DFT results

At the one-shot HSE06 on r2SCAN+rVV10 orbitals and geometries level, an unsupported (110) nanosheet comprising 6 cationic layers of t-Hf₀.₅Zr₀.₅O₂ (P42/nmc) (indexed on a 3.6 × 3.6 × 5.2 Å cell, Hf and Zr in alternate planes, with 4 H2O taken up on each face per 26 Å² cell) (remark: not checked against measurements) shows a formation energy relative to monoclinic P21/c bulk and gas-phase H₂O at 0 K of -86.5 meV per cation and a total energy of the corresponding bulk phase relative to the bulk m-phase (P21/c) of 125.9 meV per cation.